Computed values

According to MACE-MPA-0 (machine-learned potential), a neutral Al-on-Ga antisite defect (Al$_{\mathrm{Ga}}$) (site 3 of 3) in monoclinic ordered Ga$_{1.5}$Al$_{0.5}$O$_3$ in Cm (30-atom cell, chemical potentials of the pure elements) has an E$_{form}$ of -2.83 eV.